DFT-PBEsol gives PtCo2Rh3Al6 [Cmmm] an average nearest-neighbor distance around Rh (CN = 8) of 2.567 Å.

DFT (r2SCAN) gives Mg₈Rh₃Au [C2/m] an average nearest-neighbor distance around Rh (CN = 8) of 2.681 Å and an average nearest-neighbor distance around Au (CN = 8) of 2.739 Å.